DFT results

- the reaction Mo((CH3)3CN)2(C2H5)Cl* + H* → Mo((CH3)3CN)2Cl* + C2H6* on Mo(110): rev-vdW-DF2 (remark: this method puts whole depositions too far uphill; a bond is so stretched that an adsorbate may be little more than its pieces) reaction energy with each species adsorbed separately 0.29 eV
- NiCl2 + SiI3 → NiCl + SiClI3 reaction with all species adsorbed on Ni/Si-terminated NiSi(111): RPBE//rev-vdW-DF2 (remark: this method puts whole depositions too far uphill) reaction energy with each species adsorbed separately 0.59 eV
- dissociation of adsorbed CH3CHCH into adsorbed CH3CCH and H on the Al/Rh-terminated RhAl(110) surface: r2SCAN+rVV10//rev-vdW-DF2 (remark: not checked against measurements) reaction energy with each species adsorbed separately -0.56 eV
- dissociation of adsorbed MoO(NH2)(OH) into adsorbed MoO2(NH2) and H on Mo/N-terminated β-Mo2N(001): RPBE//rev-vdW-DF2 (remark: this method puts whole depositions too far uphill) reaction energy with each species adsorbed separately -0.63 eV
- reaction Ta((CH3)3CN)* → Ta* + (CH3)3CN* on N-terminated ε-TaN(10-11): optB88-vdW//rev-vdW-DF2 (remark: this method puts whole depositions too far uphill) reaction energy with each species adsorbed separately 0.26 eV
- amorphous HfO2 with 6.7×10¹⁴ OH/cm², reaction OH* + imidazole → N2C3H3* + H2O, lateral cell area: 1.19 nm²: HSE06-D3(BJ)//r2SCAN+rVV10 (remark: not checked against measurements; one patch of a glass that a learned potential made; other bonds change too) reaction energy from the separated reactants to the separated products 0.92 eV, by-product desorption energy 1.89 eV
- model SiOCH: methylated a-SiO2, 2.8 Si-CH3 nm⁻², 1.4 OH nm⁻², reaction [C2H3O2]* + CoCp2 → C5H5* + [C2H3O2]Co(C5H5) (CoCp2 = bis(cyclopentadienyl)cobalt) at a full inhibitor layer of acetic acid (bound by AcOH + OH* → C2H3O2* + H2O; 0.7 per nm²), lateral cell area: 1.45 nm²: r2SCAN+rVV10 (remark: not checked against measurements; one patch of a glass that a learned potential made; the by-product is still bonded; the slab may have a lower form) ΔE_rxn from separated reactants to the byproduct-bound intermediate 1.12 eV
- reaction Ti(N(CH3)2)* → Ti(CH3NCH2)* + H* on Al-terminated γ-TiAl(110): RPBE//rev-vdW-DF2 (remark: this method puts whole depositions too far uphill) reaction energy with each species adsorbed separately -0.16 eV